rev-vdW-DF2 predicts that GeN2S2O8F6 (P21/c) has a net magnetic moment μ of 0.00 Bohr magnetons per atom.